DFT results

Within PET-OMAD-S (machine-learned potential), AlCuNiTi (F-43m, #216) (under 12 GPa pressure) (remark: without LO-TO splitting) is found to have a top optical phonon of 344 cm⁻¹.
Co3NiRh2Ti2 (Fmmm, #69) (+1.2% uniaxial deformation along [001]) was studied in r2SCAN, where its longest distance from Co to its first shell of neighbours equals 2.607 Å and its mean transverse strain equals -0.380 %.
Within LDA, InS3Sb (C2/m, #12) (under biaxial strain of -0.5% in the (100) plane) is found to have a calculated smallest direct gap of 1.147 eV.
Within r2SCAN, AlCuPt2 (P4/mmm, #123) is found to have a density of states within about 0.2 eV of the Fermi level of 0.181 states/eV per atom, a mean Fermi velocity of 6.278 10⁵ m/s, a Drude plasma energy (mean over directions) of 4.325 eV, a Drude plasma energy (in the basal plane) of 3.797 eV, a Drude plasma energy (along c) of 5.224 eV and a resistivity times mean free path, ρλ (mean over directions) of 20.65 10⁻¹⁶ Ω m².
As2B3GaSb2 (Cm, #8) (-1% uniaxial deformation along [010]) was studied in PET-OMAD-S (machine-learned potential) (remark: without LO-TO splitting), where its top optical phonon equals 627 cm⁻¹.
MoNbSe3Te (P3m1, #156) was studied in rVV10, where its elastic constant C33 equals 55.87 GPa, its elastic constant C44 equals 9.67 GPa and its Poisson's ratio (Hill average) equals 0.283.
Within r2SCAN, KRbS (P42/mmc, #131) (remark: without LO-TO splitting) is found to have a top optical phonon of 185 cm⁻¹.
CaF2 (Pnnm) was studied in HSE06 (remark: doubtful: it includes the strain energy of another functional's geometry), where its energy relative to the fluorite structure equals 48.91 meV/atom.
Within r2SCAN, CaLa (P-3m1, #164) is found to have an energy of formation of 0.03 eV per atom.
Within HSE06, NbPt3 (P63/mmc) (remark: doubtful: it includes the strain energy of another functional's geometry) is found to have an energy of formation of -0.79 eV per atom.
Ba2O4PbSr (Cmmm, #65) was studied in LDA, where its volume equals 18.4 Å³ per atom.
Within r2SCAN+rVV10, Ca2ICl3 (Cm) is found to have an energy of formation of -2.60 eV per atom.
Within LDA, AlYZn2 (Amm2, #38) is found to have a density of states within about 0.2 eV of the Fermi level of 0.360 states/eV per atom.
Within PBEsol, LiRhTe2 (P-3m1, #164) is found to have an elastic constant C13 of 35.14 GPa, an elastic constant C33 of 49.71 GPa, an elastic constant C44 of 35.93 GPa, a Poisson's ratio (Hill average) of 0.248, a longitudinal speed of sound in a polycrystal of 3.698 km/s and a transverse speed of sound in a polycrystal of 2.142 km/s.
As measured, unstrained O2Sn (P42/mnm) has a band gap of 3.6 eV (bulk). rutile O2Sn (P42/mnm, #136) (under biaxial strain of +3% in the (100) plane) was studied in M08-SO, where its calculated smallest direct gap equals 5.754 eV.
In the lab, S3Sc2 (Fddd) shows a band gap of 2.8 eV. Within GAM, S3Sc2 (R-3c, #167) is found to have a calculated band gap of 1.71 eV.
Within LDA, AlFeHfIr (F-43m, #216) (in the HfFeIrIn lattice) is found to have a largest spin moment on one atom of 0.000 μB.
BO4V (I41/amd, #141) was studied in r2SCAN, where its volume equals 7.9 Å³ per atom.
Within r2SCAN, Ga2O4Zn spinel (-1.5% uniaxial deformation along [111]) is found to have a volume of 10.2 Å³ per atom.
Within PBEsol, Mg2AuAlTe4 (I-42m) is found to have a volume of 31.3 Å³ per atom.
Within PBEsol, CdHg6S7 (R3m) is found to have a bulk modulus of 60 GPa.
Sc4ZnZr (P4/mmm, #123) was studied in PBEsol (remark: without LO-TO splitting), where its top optical phonon equals 192 cm⁻¹.
Within SCAN+rVV10, Mg3N2 (P63/mmc, #194) (under biaxial strain of +1% in the (0001) plane) is found to have an energy relative to the unstrained cell of 2.174 meV/atom and a mean in-plane stress, positive in tension of 2.914 GPa.
Al3As2CuS2 (P-4m2, #115) was studied in r2SCAN, where its lowest optical phonon at the zone centre (negative if imaginary) equals 73.15 cm⁻¹, its mean electronic relative permittivity equals 7.072 and its long-wavelength refractive index (mean over directions) equals 2.659.